Computed values

## orthorhombic CoNiAgCu (Pmm2)
GGA-PBEsol results
bulk modulus: 173 GPa

## cubic CuNiP (F-43m)
WC results
bulk modulus: 178 GPa

## monoclinic TaHf2Mo3Al2 (C2)
GGA-PBEsol results
bulk modulus: 175 GPa

## cubic NbCoSi (F-43m)
r²SCAN results
bulk modulus: 208 GPa